B2NP (space group P-4m2); HSE06; calculated energy band gap 1.34 eV
lithium scandium bromide LiScBr4 (space group Cmmm); GW (G₀W₀@PBE); calculated energy band gap 4.57 eV